DFT results

compound & space group & system & method & remark & result \\
\hline
TaTiN2 & I41/amd, tetragonal & W_Ta, atomically ordered alloy & RPBE on r²SCAN geometries & not checked against measurements & solution energy (against bulk W and bulk Ta) 2.08 eV \\
scandium trialuminide & Pm-3m, cubic & Mo_Al & optB86b-vdW on r²SCAN geometries & not checked against measurements & solution energy (against bulk Mo and bulk Al) 0.90 eV \\
Cu_i in amorphous Hf2Si2O5N2 & - & in charge state +2, E_F = (E_VBM + E_CBM)/2, averaged over the most favourable site per cell & r²SCAN+rVV10 on r²SCAN geometries & not checked against measurements; a learned potential made the glass & solution energy (against bulk Cu) 2.08 eV; solution energy (against a free Cu atom) -2.06 eV \\
Ti & P63/mmc & H trapped at a vacancy, H next to 5 Ti, including the vacancy's formation, H taken from H2 gas & PBEsol on rescaled r²SCAN geometries & not checked against measurements & solution energy (without zero-point energy) 1.37 eV; solution energy (with zero-point energy from r2SCAN) 1.43 eV \\
Ag_i in amorphous Ta50C25N25 & - & seeded in the largest open-volume sites and relaxed, site-averaged & RPBE on r²SCAN geometries & not checked against measurements; a learned potential made the glass; the glass settled further at some sites & solution energy (against bulk Ag) 1.96 eV \\
Al_i in amorphous Cu50Zr50 & - & seeded in the largest open-volume sites and relaxed, site-averaged & RPBE on r²SCAN geometries & not checked against measurements; a learned potential made the glass & solution energy (against bulk Al) -0.24 eV \\
titanium disilicide & Fddd, orthorhombic & fluorine trapped by the titanium vacancy, F coordination: 1 Si + 1 Ti, vacancy E_f included, F ref.: HF with H2 evolved, Ti ref.: pure element & PBEsol on rescaled r²SCAN geometries & not checked against measurements & solution energy (without zero-point energy) 5.15 eV; solution energy (with zero-point energy from r2SCAN) 5.09 eV \\
TiRu & Pm-3m, cubic & Al_Ru, chemical potentials bounded by the elemental phases or spontaneous vacancy formation, competing compounds not considered & r2SCAN & not checked against measurements & solution energy (Ru-rich, Al from bulk Al) 1.05 eV; solution energy (Ti-rich, Al from bulk Al) -0.65 eV \\
TiN & Fm-3m & Au on N's site & PBEsol on r²SCAN geometries & not checked against measurements & solution energy (against bulk Au and N2) 8.19 eV \\
a-SiCN:H with 21 at.% H (modeled as Si46N32C26H28) & - & one CO2 molecule, energetically preferred site in one glass model, centered 2.24 Å from the nearest atom of the unperturbed network, closest approach O–H at 2.27 Å & r²SCAN on r²SCAN+rVV10 geometries & not checked against measurements; the glass is a bond-switching model; bonds of the glass change; for the intact gas, which may also react with the glass; counted from a lower form of the glass & solution energy (from the free gas, negative if bound) -0.07 eV \\
an extra In atom in amorphous SiO2 & - & charge +2, Fermi level at mid-gap, mean over cells' lowest sites & r2SCAN & not checked against measurements; a learned potential made the glass & solution energy (against bulk In) 3.62 eV; solution energy (against a free In atom) 1.23 eV \\
tungsten disilicide & I4/mmm, tetragonal & Ru_W & optB86b-vdW on r²SCAN geometries & not checked against measurements; may not be converged with the cell's size & solution energy (against bulk Ru and bulk W) 0.42 eV \\